First-principles data

PBEsol on HSE06 geometries gives Sn on Si's site next to interstitial O in α-quartz SiO2 in P3221 (charge +1, spin 1/2, about C1 symmetry, nucleus: Si with 4 O at 1.60 to 1.62 Å, 3.5 Å from the atom with the most spin) (remark: the isotropic part lacks core polarization) a ²⁹Si isotropic hyperfine coupling constant of 1.07 MHz and a silicon-29 dipolar hyperfine coupling constant (A∥ − A<sub>iso</sub>)/2 of -0.29 MHz. harmonic transition-state theory on r²SCAN+rVV10//rev-vdW-DF2 predicts that the reaction CH* + O* → OH* + C* on Ir(111) (remark: the same calculation in rev-vdW-DF2 missed its lab check on barriers) has a log10 of the forward rate constant in site⁻¹ s⁻¹ at 200 °C and unit coverages of -7.1, a log10 of the forward rate constant in site⁻¹ s⁻¹ at 300 °C and unit coverages of -3.6, a log10 of the forward rate constant in site⁻¹ s⁻¹ at 400 °C and unit coverages of -1.0 and a base-10 logarithm of the per-site reverse rate constant in s⁻¹ at 300 °C and unit coverages of 2.1. transition-state theory on HSE06-D3(BJ)//r²SCAN+rVV10 gives the reaction O-[C5H13O2Si]* + Ru(EtCp)2 → O-Ru(EtCp)* + [C5H13O2Si]EtCp (Ru(EtCp)2 = bis(ethylcyclopentadienyl)ruthenium) at a full inhibitor layer of trimethoxy(propyl)silane (bound by Si(nPr)(OMe)3 + H* → SiC5H13O2* + CH4O; 2.0 per nm²) on amorphous WO<sub>3</sub> surface bearing 4.1 OH groups per square nanometer, a model of the native oxide on W metal (1.46 nm² supercell, gas pressure 10 Pa) (remark: not checked against measurements; a structure isn't fully relaxed; from a constrained structure, not a true saddle; one patch of a glass that a learned potential made; the final products' energy is unknown; with estimated vibrations) a log10 of the net turnover frequency in s⁻¹ at 150 °C, neglecting competing reactions of -63.6, a log10 of the net turnover frequency in s⁻¹ at 250 °C, neglecting competing reactions of -51.7 and a log10 of the net turnover frequency in s⁻¹ at 350 °C, neglecting competing reactions of -43.6. PBE0-D3(BJ) gives the gas-phase reaction TeEt2 + NH3 → TeEt(NH2) + C2H6 a transition-state imaginary wavenumber (magnitude) of 1809 cm^-1, a r‡(N···H), breaking of 1.290 angstrom, a r‡(Te···C), breaking of 2.756 angstrom, a d<sub>TS</sub>(C-H), forming bond of 1.386 angstrom and a d<sub>TS</sub>(Te-N), forming bond of 2.269 angstrom. HSE06 on r²SCAN geometries gives an O atom (bonded to 4 Zn; 3.19 Å from the defect) at an O vacancy (charge 0; the missing O was bonded to 4 Zn; nearest metals Zn at 1.5 Å, Zn at 1.8 Å, Zn at 1.9 Å, Zn at 2.8 Å and Zn at 3.3 Å) in amorphous In-Ga-Zn oxide (In:Ga:Zn = 1:1:4) (remark: such values missed their lab check; a learned potential made the glass) a ¹⁷O quadrupolar coupling constant C_Q of 3.80 MHz. r²SCAN + spin-orbit coupling gives L12 ZrRh3 in Pm-3m (r2SCAN structure) a G/A (ballistic) across (001) of 0.978 ×10¹⁵ S/m², a G/A (ballistic) across (110) of 1.00 ×10¹⁵ S/m² and a G/A (ballistic) across (111) of 1.03 ×10¹⁵ S/m². ωB97M-V//ωB97X-D3(BJ) gives the gas-phase ion-pair formation e⁻ + AlMe3(NHMe2) → AlMe3⁻ + HNMe2⁺ + e⁻ (remark: not checked against measurements) a thermochemical onset at 0 K of 9.55 eV. hybrid DFT (HSE06) predicts that Al on Si's site in HfSiO4 in I41/amd (charge +1, spin 1, about C2 symmetry, nucleus: Si with 4 O at 1.62 to 1.63 Å, 3.27 Å from the atom with the most spin, mean of 2 alike) (remark: a lower, rearranged state exists; the isotropic part lacks core polarization) has a ²⁹Si isotropic hyperfine coupling constant of 1.83 MHz and a silicon-29 dipolar hyperfine coupling constant (A∥ − A<sub>iso</sub>)/2 of -0.21 MHz. r²SCAN+rVV10 predicts that SiHMe3 adsorbed on amorphous Si3N4 with 4.3 NH2 and 4.3 NH per nm² (associative (non-dissociative) adsorption at 0.86 nm⁻²) (remark: not checked against measurements; one small patch, and a learned potential made the glass; the surface is metastable, as it has a lower form; at best metastable, as a reacted form is lower in r2SCAN+rVV10) has an adsorption energy, defined as E(adsorbate/surface) − E(surface) − E(free adsorbate) of -0.46 eV. DD-RSH-CAM predicts that Ni in an interstitial position (Ni<sub>i</sub>) in trigonal tellurium in P3<sub>1</sub>21 (remark: this charge state isn't settled) has a r<sub>min</sub>(Ni–Te), charge state q = +2 of 2.69 angstrom. r²SCAN+rVV10 with PBEsol's Born charges and ε∞ predicts that yttrium- and molybdenum-doped TiO<sub>2</sub> anatase (2 Y and 1 Mo in place of titanium in 8 formula units) (lowest-energy config. found, stress = 0, SG P1, ideal anatase axes, a ≤ b, single domain, const. strain, T = 0 K) (remark: this method missed its lab check; the anatase cell is partly reconstructed; seems to include a switch that may be irreversible; the cell is polar, so this may be a frozen ferroelectric's response) has a secant permittivity along b between ±1 MV/cm of 86.7, an induced polarization ΔP<sub>b</sub> at 1 MV/cm (E ∥ b, polarity with the weaker response) of 3.50 μC/cm², an energy stored per unit volume in a 1 MV/cm field along the stiffer of the ±b directions of 1.67 J/cm³, a P(1 MV/cm) − P(0) along the softer sense of b of 11.69 μC/cm² and an energy-storage density W at E = 1 MV/cm (E ∥ b, softer polarity) of 2.95 J/cm³. HSE06 on r²SCAN geometries predicts that an O atom (bonded to 1 In and 3 Zn; to 2 In and 3 Zn without the defect; 3.09 Å from the defect) at an O vacancy (charge 0; the missing O was bonded to 3 In; nearest metals In at 1.8 Å, In at 1.9 Å, In at 2.3 Å, Zn at 3.1 Å and Zn at 3.2 Å) in amorphous In-Zn-O with In:Zn = 1:5 (remark: such values missed their lab check; a learned potential made the glass) has a ¹⁷O quadrupolar coupling constant C_Q of 4.03 MHz. ωB97M-V without VV10//ωB97X-D3(BJ) gives gaseous MoCl3(PMe3) (name: trichloro(trimethylphosphine)molybdenum) (remark: not checked against measurements; a ground state's spin is unsure) an average static electronic dipole polarizability of 21.8 Å³. binary-encounter-Bethe (BEB) theory on Hartree-Fock orbitals with an ωB97M-V threshold predicts that gaseous Ni(OMe)2 (name: dimethoxonickel) (remark: not checked against measurements; its ionization threshold is unsure; Hartree-Fock's electronic state may differ from DFT's) has a 10 eV total electron ionisation (EI) cross-section of 0.0253 Å², a 12 eV total electron ionisation (EI) cross-section of 0.237 Å², a 15 eV total electron ionisation (EI) cross-section of 1.10 Å², a 20 eV total electron ionisation (EI) cross-section of 3.10 Å², a 30 eV total electron ionisation (EI) cross-section of 6.55 Å² and a 50 eV total electron ionisation (EI) cross-section of 9.89 Å². r²SCAN + T-matrix and Boltzmann transport predicts that F at the As position (F<sub>As</sub>) in zinc-blende boron arsenide (-1 charge state, 1 unpaired spin, F displaced from the lattice site on relaxation, without phonon-carrier scattering) (remark: this method missed its lab check on dopants that give free carriers; leaves out scattering by the defect's spin or reorientation; rough, as it's largely extrapolated to long waves) has a k<sub>L</sub> (300 K, defect conc. 1e21 cm⁻³) of 35.9 W/mK. LAK ΔSCF on r²SCAN geometries gives an O atom (bonded to 1 Ti at 2.08 Å and 3 Hf at 2.19 to 2.25 Å; 2.8 Å from the defect's centre; 2.1 Å into the monoclinic HfO2(010) from the electrode's outer plane) at an O vacancy (2.0 Å into the monoclinic HfO2(010) from the electrode's outer plane) in a stack of TiN(001)/m-HfO<sub>2</sub>(010)/TiN(001) stack with 3.7 extra O atoms per nm² (remark: atoms' shifts narrowly missed their lab check; one small model of the interface; includes a wider rearrangement of the stack; atoms move off their sites; the defect has rebonded away from its first site; the shift's zero is unsure by a few tenths of an eV) a BE(O 1s) − mean BE(O 1s in defect-free monoclinic HfO<sub>2</sub>(010), 3–5.5 Å from the metal) of -0.15 eV.